Compound & Space group & System & Functional & Remark & Computed energy band gap [eV] & experiment \\
\hline
α-cadmium diphosphide & - & - & DFT-HSE06 & - & 2.12 & CdP2 (phase not stated): band gap 1.93 eV (approximate) \\
orthorhombic La$_{4}$Pt$_{3}$Si & Pmm2 & - & r²SCAN+rVV10 & - & 0.00 & - \\
Sr2ZnAsN & P21/m & - & DFT-HSE06 & - & 1.51 & - \\
rhombohedral Li$_{4}$CaP$_{2}$ & R$\bar{3}$m & - & DD-RSH-CAM & - & 2.03 & - \\
tetragonal Ca$_{2}$CoGe$_{2}$O$_{7}$ & P$\bar{4}$2$_{1}$m & - & DFT-HSE06 & - & 3.38 & - \\
CaLaMgTaO6 & Pc & - & DFT-HSE06 & - & 5.89 & - \\
CuPS & Pnma & - & DFT-HSE06 & - & 0.54 & - \\
hexagonal Pb$_{5}$V$_{3}$O$_{12}$F & P6$_{3}$/m & - & DFT-HSE06 & - & 4.05 & - \\
LaIn3S6 & P21/m & - & r²SCAN+rVV10 & - & 1.56 & - \\
CsSmO2 & P63/mmc & - & DFT-HSE06 & 4f levels left out & 4.23 & - \\
tetragonal NdCuSb$_{2}$ & P4/nmm & NSP calculation & r²SCAN+rVV10 & 4f levels left out & 0.00 & - \\
InGaBr3 & P21/c & - & DD-r²SCANH with spin-orbit coupling & - & 4.37 & - \\
orthorhombic SrGe$_{2}$O$_{5}$ & Cmce & - & DD-r²SCANH with spin-orbit coupling & - & 5.57 & - \\
tetragonal Pt$_{5}$TlSi & P4/mmm & - & DFT-r2SCAN & - & 0.00 & - \\
triclinic Fe$_{7}$Sc(PO$_{4}$)$_{8}$ & P1 & - & r²SCAN+U & - & 3.08 & - \\
orthorhombic Bi$_{2}$In$_{3}$S$_{7}$ & Cmc2$_{1}$ & - & HSE06 with spin-orbit coupling & - & 0.00 & - \\
monoclinic LaAs$_{5}$ & P2$_{1}$/m & - & DFT-r2SCAN & - & 0.08 & - \\
Ni3Sn4 & C2/m & - & DFT-PBEsol & - & 0.00 & band gap 0 eV (metallic, no gap) \\
trigonal Ba$_{3}$FeNb$_{2}$O$_{9}$ & P$\bar{3}$m1 & - & DFT-HSE06 & - & 1.64 & - \\
BaLaCuTe3 & Cmcm & - & DFT-r2SCAN & - & 1.07 & - \\
Pb7Ni8FeI8O48 & P1 & - & DFT-r2SCAN & - & 0.44 & - \\
triclinic Zn$_{7}$Mo$_{6}$O$_{24}$ & P$\bar{1}$ & - & r²SCAN+U & - & 1.33 & - \\
monoclinic Pb$_{8}$HfTi$_{15}$O$_{48}$ & Cm & - & B3LYP & - & 2.47 & - \\
CaWO4 & I41/a & - & DFT-HSE06 & - & 5.69 & - \\
orthorhombic BiSbS$_{3}$ & Pnma & - & an optimally tuned hybrid with spin-orbit coupling & - & 1.37 & - \\
trigonal MgGeTeO$_{6}$ & P312 & - & DFT-HSE06 & - & 4.86 & - \\
chalcopyrite copper gallium ditelluride & - & - & DFT-HSE06 & - & 1.40 & band gap 1.24 eV (300 K, p-type) \\
monoclinic Cu$_{8}$Mg$_{4}$Ge$_{4}$Te$_{15}$Cl & Cm & - & HSEsol & - & 0.44 & - \\
orthorhombic BaIn$_{2}$Sb$_{4}$ & Pnma & - & DFT-HSE06 & - & 0.55 & band gap 0.1 eV (approximate) \\
PrCuS2 & P21/c & - & DFT-HSE06 & 4f levels left out & 2.05 & - \\
Na24Er7InBr48 & P-1 & - & r²SCAN+rVV10 & 4f levels left out & 3.51 & - \\
orthorhombic thallous iodide & - & - & DFT-HSE06 & - & 2.62 & band gap 2.8 eV \\